DFT results

Formula  Space group  System  Theory  Remark  Result
AgInCuSn  Pm  at 2 GPa  SCAN  -  density of states within about 0.2 eV of the Fermi energy 0.326 states/eV per atom
cubic Fe1 O6 Sn2 Ta1  Fm-3m  -  WC  not the ground state  net spin moment 0.49 μB/atom